First-principles data

Calculations on the neutral lead vacancy (site 4 of 4) in Pb4Sn2Se3Te3 in P1, No. 1 (24 atoms per supercell) with vdW-DF3-opt1 yield a calculated widest DOS gap near the Fermi level E_F of 0.290 eV and a calculated gap between the highest occupied and lowest unoccupied levels of 0.000 eV.
With DFT-PBEsol, we obtain for VNi2Al in P4/mmm, No. 123 a heat of formation of -0.40 eV per atom.
Calculations on a WFe2Ni(1 0 0) slab in I-4m2, No. 119 (5.4 Å thick film) with PBEsol+DMFT yield a maximum dynamically screened moment of a d shell in the paramagnetic state of 2.373 μ_B and a largest equal-time local magnetic moment of any d shell of 2.658 μ_B.
Calculations on Ga substituting for Cu in CuCr2Se4 in I41/amd (1 in 4) with DFT-PBEsol yield a ΔE_sub of -0.49 eV.
With MS-B86bl, we obtain for neutral antisite magnesium on the aluminum sublattice in CaMg8Al4 in C2/m, No. 12 (supercell size: 26 atoms, reference: pure elements) (remark: doubtful: it includes the strain energy of another functional's geometry) a defect formation energy of 0.30 eV.
Calculations on CoRuPt2Ni3 in Imm2, No. 44 with DFT-PBEsol yield an average DOS within approximately ±0.4 eV of the Fermi level of 1.423 states/eV per atom, a spin polarisation in the vicinity of the Fermi level of -32.02 %, a largest atomic spin magnetic moment of 1.793 μ_B and a mixing enthalpy with respect to Imm2 CoPt3Ni3 and Imm2 CoRu3Ni3 of 6.317 meV/atom.
Calculations on Cs5AuAs2 in R-3m, No. 166 with vdW-DF3-opt2 (remark: doubtful: it includes the strain energy of another functional's geometry) yield a heat of formation of -0.47 eV per atom.
With r²SCAN+D3(BJ)-ATM, we obtain for a LaYPt2(0 1 0) slab in Amm2, No. 38 (5.7 Å thick film) a calculated band gap of 0.00 eV.
Calculations on a sheet of SrGe2As2 in R-3m (3 layers) with HSEsol yield an electron affinity χ of 3.78 eV.
With DFT-r2SCAN, we obtain for a neutral P interstitial in Al8P5Sb3 in Amm2 (32-atom cell, from the pure elements) (remark: doubtful) a defect formation energy of 2.74 eV.
Calculations on a Ca5ZnIn4(1 1 0) slab in P4/mmm, No. 123 (8.0 Å thick film) with DFT-HSE06 (remark: doubtful: the cells may differ in a second way, such as a distortion that only some of them made, so their differences needn't come from the stated change) yield an average DOS within approximately ±0.2 eV of the Fermi level of 0.550 states/eV per atom.
Calculations on the neutral oxygen vacancy (site 1 of 8) in TiGeO4 in Cm, No. 8 (36 atoms per supercell) with DFT-HSE06 yield a mean radial shift ⟨Δr⟩ of the defect's first neighbours (negative if inward) of -0.003 angstrom and a max. displacement of host atoms of 0.822 angstrom.
Calculations on Sc3Ag2RhGe3 in Amm2, No. 38 with SevenNet-l3i5 (machine-learned potential) yield a Debye temperature Θ_D from the average sound velocity of 298.1 K.
Calculations on Ru substituting for Ta (3-fold site) in Ba5Ta4O15 in P-3m1 (1 in 4) with DFT-r2SCAN yield a net spin magnetic moment per cell of 3 μ_B.
With DFT-r2SCAN, we obtain for the neutral potassium vacancy in KNaSn2Cl6 in R3, No. 146 (40 atoms per supercell) a calculated widest DOS gap near the Fermi level E_F of 2.179 eV and a calculated gap between the highest occupied and lowest unoccupied levels of 0.000 eV.
Calculations on the neutral titanium vacancy in TiMnO4 in P2_1/c, No. 14 (supercell size: 36 atoms, reference: pure elements) with DFT-PBEsol yield a defect formation energy of 11.97 eV.
When SiO2 (amorphous) is measured, the ionisation energy is 9.4 eV. Calculations on a (0 0 1) slab of SiO2 (silica) in P2_1/c, No. 14 (12.3 Å thick film) with DFT-HSE06 yield an ionization potential (IP) of 9.55 eV.
With DFT-HSE06, we obtain for a selenium-on-bromine substitution (next to 3 Pb) in a sheet of CaPb2Br6 (sublattice concentration 1/18) a calculated widest DOS gap near the Fermi level E_F of 2.544 eV, a calculated gap between the highest occupied and lowest unoccupied levels of 1.098 eV, a net spin magnetic moment per cell of 1 μ_B and a largest atomic spin magnetic moment of 0.509 μ_B.
Calculations on a FrAgF5(1 0 0) slab in C2/m, No. 12 (13.3 Å thick film) with DFT-PBEsol yield a workfunction of 8.47 eV.
With TM, we obtain for a cadmium-on-gallium substitution (site 2 of 2) in AgGa2Se4 in I-4, No. 82 (sublattice concentration 1/10) (remark: doubtful: it includes the strain energy of another functional's geometry) a ΔE_sub of 1.11 eV.
With DFT-PBEsol, we obtain for a Sc3Rh2In3(10-10) slab in P-62m, No. 189 (6.4 Å thick film) an E_surf of 1.65 J m-2.
Calculations on a Rh5Ni(1 1 0) slab in P4/mmm, No. 123 (5.7 Å thick film) with vdW-DF2 (remark: doubtful) yield an average DOS within approximately ±0.2 eV of the Fermi level of 1.739 states/eV per atom.
Calculations on a neutral gallium interstitial in Ga5N4P in R3m, No. 160 (30 atoms per supercell) with DFT-PBEsol yield an average DOS within approximately ±0.4 eV of the Fermi level of 0.119 states/eV per atom.
Calculations on Ag8Si in C2/m, No. 12 with HSE12s yield a calculated band gap of 0.00 eV.